DFT results

According to LDA, a nanosheet of HgPF$_6$Br (remark: doubtful) has an ionization potential of 9.89 eV.